DFT results

According to DD-RSH-CAM with spin-orbit coupling, rhombohedral lanthanum aluminate has a calculated DD-RSH-CAM E_g(min. direct) − E_g(fundamental) of 0.01 eV.

According to DD-RSH-CAM with spin-orbit coupling, silicon diselenide (SiSe2) (P21/c) has a calculated DD-RSH-CAM E_g(min. direct) − E_g(fundamental) of 0.19 eV.

According to DD-RSH-CAM with spin-orbit coupling, Ag4HgGe2S7 (Cc) has a calculated DD-RSH-CAM E_g(min. direct) − E_g(fundamental) of 0.07 eV.

At the DD-RSH-CAM level, sodium aluminate (NaAlO2) (Pna21) shows a calculated DD-RSH-CAM E_g(min. direct) − E_g(fundamental) of 0.05 eV.

According to DD-RSH-CAM with spin-orbit coupling, KNaAgSeCl (Cmc21) has a calculated DD-RSH-CAM E_g(min. direct) − E_g(fundamental) of 0.01 eV.

At the DD-RSH-CAM with spin-orbit coupling level, La3Bi5O8I4Cl4 (Pmm2) shows a calculated DD-RSH-CAM E_g(min. direct) − E_g(fundamental) of 0.15 eV.

At the DD-RSH-CAM with spin-orbit coupling level, Na3AlTe3 (Cmce) shows a calculated DD-RSH-CAM E_g(min. direct) − E_g(fundamental) of 0.00 eV.

According to DD-RSH-CAM with spin-orbit coupling, ordered Ba0.5Ca0.5H2 (P21/m) has a calculated DD-RSH-CAM E_g(min. direct) − E_g(fundamental) of 0.90 eV.

At the DD-RSH-CAM with spin-orbit coupling level, BaCaBe4N4 (P4/nbm) shows a calculated DD-RSH-CAM E_g(min. direct) − E_g(fundamental) of 0.03 eV.

At the DD-RSH-CAM level, LiNdS2 (R-3m) (remark: 4f levels left out) shows a calculated DD-RSH-CAM E_g(min. direct) − E_g(fundamental) of 0.94 eV.

At the DD-RSH-CAM with spin-orbit coupling level, Rb2SrHfO4 (P2/c) shows a calculated DD-RSH-CAM E_g(min. direct) − E_g(fundamental) of 0.10 eV.

At the DD-RSH-CAM with spin-orbit coupling level, ZnSi2CN2 (P63mc) shows a calculated DD-RSH-CAM E_g(min. direct) − E_g(fundamental) of 0.11 eV.